TASK predicts that substitutional Bi on the Si site (BiSi) in Ag₂ZnSiTe₄ [#82] (1 of 5 replaced) has a net μ_spin per cell of 0.997 μB and a largest on-site spin moment of 0.121 μB. HSE06 predicts that a neutral vacant Ni site (VNi) in Fe₂NiZnN [#123] (supercell size: 30 atoms, reference: pure elements) (remark: doubtful: it includes the strain energy of another functional's geometry) has a formation energy of 1.29 eV. PBEsol gives a neutral vacant Pt site (VPt) (next to 3 Ni and 9 Pt) in Pt₃Ni [#187] (36-atom simulation cell, Pt-rich chemical potentials) a formation energy of 1.32 eV. HSE06 gives Ca2Ru3O8 [P1] a theoretical largest gap near E_F of 1.439 eV, a theoretical highest occupied to lowest unoccupied eigenvalue gap of 1.439 eV and a largest on-site spin moment of 1.294 μB. r2SCAN predicts that the (110) surface of Ba₂ZnSn [#225] (film thickness 11.6 Å) (remark: doubtful) has a work function φ of 2.42 eV. HSE06+D3 gives Al₄SeS₃Cl₄ [#156] a G_Hill of 11.40 GPa, a VRH Young's modulus of 29.07 GPa, a c11 of 85.38 GPa, a c12 of 24.92 GPa, a c13 of 3.40 GPa and a c33 of 18.45 GPa. AM05 gives the (110) surface of YScN2 [I41/amd] (9.9 Å film) an electron affinity of 2.10 eV. SevenNet-l3i5 (machine-learned potential) predicts that ordered Na₀.₈₇₅Li₀.₁₂₅O [#12] has a G_Hill of 20.39 GPa, a VRH Young's modulus of 53.22 GPa, a Γ-point frequency of the computational cell's topmost phonon branch of 792.8 1/cm, an isotropic Poisson ratio (VRH) of 0.305, a longitudinal wave velocity of the polycrystalline aggregate of 5.403 km/s and a speed of sound (shear waves, polycrystal) of 2.861 km/s.